First-principles data

amorphous 1:3:6 indium-gallium-zinc oxide, O atom (bonded to 1 Ga and 3 Zn; 2.94 Å from the defect) at an O vacancy holding two H (charge 0; as two H on metals; the missing O was bonded to 4 Zn; nearest metals Zn at 1.8 Å, Zn at 2.1 Å, Zn at 2.4 Å, Zn at 2.8 Å and Ga at 3.4 Å) | LAK on r2SCAN geometries (remark: such values missed their lab check; a learned potential made the glass; the sign means little, as η is near 1) | ¹⁷O C_Q -2.04 MHz
gaseous CuClBr, name: bromochlorocopper | B2GP-PLYP-D3(BJ)//ωB97X-D3(BJ) (remark: this method's mean absolute error is over its lab check's limit; the double hybrid and the other functionals disagree) | adiabatic electron affinity 4.94 eV